We ran DFT-HSE06 on the F-for-O substitution in amorphous In-Zn oxide with 1 In to every 1 Zn (parent site O, CN = 4: Zn (1.97 Å), In (2.17, 2.17, 2.22 Å)) (remark: a learned potential made the glass; not checked against measurements; one site in one model) and found that its ΔE for filling V_O with ½F2 (q = +2 → +1, E_F = E_CBM, negative if favorable) is -4.89 eV.
We ran DFT-HSE06 on one Cl atom replacing one O atom in amorphous In-Ga-Zn oxide (In:Ga:Zn atomic ratio 1:3:2) (parent site O, CN = 4: Ga (1.82 Å), Zn (1.99, 2.00, 2.02 Å)) (remark: a learned potential made the glass; not checked against measurements; one site in one model) and found that its ΔE for filling V_O with ½Cl2 (q = 0 → +1, E_F = E_CBM, negative if favorable) is -1.24 eV and its ΔE for filling V_O with ½Cl2 (q = +2 → +1, E_F = E_CBM, negative if favorable) is -1.62 eV.
When the N-for-O substitution in amorphous Ga-Zn oxide with 2 Ga to every 1 Zn (mean across sites) is calculated with DD-PBE0 (remark: a learned potential made the glass; not checked against measurements, and a related check on crystals missed), the ΔE for filling V_O with ½N2 (q = 0 → -1, E_F = E_CBM, negative if favorable) is -1.30 eV and the ΔE for filling V_O with ½N2 (q = +2 → -1, E_F = E_CBM, negative if favorable) is -3.35 eV.
When N on O's site in amorphous In-Ga oxide (In:Ga = 1:5) (mean over sites) is calculated with DFT-HSE06 (remark: a learned potential made the glass; not checked against measurements, and a related check on crystals missed), the ΔE for filling V_O with ½N2 (q = 0 → -1, E_F = E_CBM, negative if favorable) is -0.53 eV.